Simulation summary

When a surface Ni atom (bonded to 6 Al and 3 Ni, and to Cl of the adsorbate; 0.2 Å below the adsorbate-free surface's top heavy atom) beside reacted SOCl2 (split into OS (on Al and Ni) and 2 × Cl (on Al and Ni)) on bare NiAl(110) (coverage 1.08 per nm²) is calculated with PBEsol ΔSCF on r2SCAN+rVV10 geometries (remark: its lab check passed, but had no case like this; other products may be lower), the core-level Ni 2p3/2 binding energy (from the Fermi level, calibrated to one measured line) is 852.47 eV and the core-level Ni 2p3/2 binding-energy shift (relative to the substrate's own line) is -0.40 eV.
When a surface Ni atom (bonded to 6 Si, and to Zn of the adsorbate; 1.3 Å below the adsorbate-free surface's top heavy atom) beside reacted ZnMe2 (split into CH3Zn (on Ni and Si) and CH3 (on Si)) on bare NiSi(010), in the setting Pnma, whose b is the shortest axis (coverage 0.89 per nm²) is calculated with RPBE ΔSCF on r2SCAN+rVV10 geometries (remark: its lab check passed, but had no case like this; the thin slab distorts; the surface is metastable, as it has a lower form; its calibration, in a metal, may not carry over; other products may be lower), the core-level Ni 2p3/2 binding energy (from the Fermi level, calibrated to one measured line) is 853.24 eV.